[MS0] tetragonal Ta8MnFeP2 [P4/m, No. 83], 2 + 2 superlattice (remark: doubtful: it includes the strain energy of another functional's geometry): heat of formation = -0.31 eV per atom